free-standing (100) slab of antipolar orthorhombic (Pbca) Hf0.5Zr0.5O2 with 6 cation layers, Miller indices referred to a 10.0 × 5.2 × 5.1 Å cell, alternating Hf and Zr planes, 2 NH3 adsorbed per 27 Å² cell on each surface | one-shot HSE06 on r²SCAN+rVV10 orbitals and geometries (remark: not checked against measurements; sensitive to the arrangement of H; the k-mesh can miss a band edge) | electron affinity E_vac − EC (bulk EC, avg. of both faces): -0.32 eV